| crystal | space group | case | theory | remark | result |
|---|---|---|---|---|---|
| Al adatom on Al-terminated D023 Al3Zr(001) | - | most stable bulk-truncated termination | DFT-PBEsol | not checked against measurements; this ideal face wouldn't be stable in equilibrium | effective formation energy at 300 °C relative to the stoichiometric bulk crystal 0.23 eV |
| amorphous InGaZnO<sub>4</sub> cooled from the melt at 3 K/ps | - | H atom (neighbours Zn at 1.53 Å (which has 4 O); nearest O at 2.62 and 2.73 Å) at an O vacancy holding two H (charge 0; as two H on metals; the missing O was bonded to 2 In and 1 Ga; nearest metals Ga at 1.9 Å, In at 2.0 Å, In at 2.5 Å, Zn at 3.1 Å and Ga at 3.4 Å) | HSE06 on r2SCAN geometries | such values missed their lab check, which had only other elements; a learned potential made the glass | ²H quadrupolar coupling constant (C_Q) 0.077 MHz; asymmetry η<sub>Q</sub> of the quadrupole coupling tensor 0.06 |
| 4H-carborundum | P6<sub>3</sub>mc | interstitial As (As<sub>i</sub>), in the lowest-energy configuration along its migration path | DFT-PBEsol | a rival form or path lies close; not checked against measurements | trace of the relaxation volume tensor for q = +1, E<sub>F</sub> at the VBM 27.5 Å3; relaxation volume in charge state +1 with the Fermi level at the conduction band minimum 27.7 Å3 |
| ligand-exchange reaction [VO<sub>2</sub>(H<sub>2</sub>O)<sub>4</sub>]⁺ + C<sub>6</sub>H<sub>8</sub>O<sub>7</sub> → [VO(C<sub>6</sub>H<sub>7</sub>O<sub>7</sub>)(OH)(H<sub>2</sub>O)]⁺ + 3 H<sub>2</sub>O in aqueous solution | - | ligand, in any protonation state: citrate | PBE0-D3(BJ)/SMD//B3LYP-D4 with no outer waters | not checked against measurements, and ωB97M-V/SMD's mean absolute error on binding constants is 8.1 log units | log K at 25 °C 5.0 |